Simulation summary

formula & case & method & remark & result \\
\hline
EtCp adsorbed on Al/Ru-terminated RuAl(110) & - & RPBE//rev-vdW-DF2 & the same calculation in rev-vdW-DF2 missed its lab check & formation energy (against CH4(g) and H2(g)) 7.65 eV \\
adsorbate-free β-Ga$_2$O$_3$(010) surface & band of the antisymmetric Mo-O stretch of O bonded to Ga and Mo (mixed with the Ga-O stretch of O bonded to Ga and Mo; one mode per cell) at the reacting site after the step MoO2Cl2 → MoO2Cl* + Cl*, cell covering 1.4 square nanometres & DFT (PBEsol) & not checked against measurements; other bonds also changed, which the equation doesn't show; the product may have lower forms & infrared intensity (per cell, field normal to the surface) 14 km/mol \\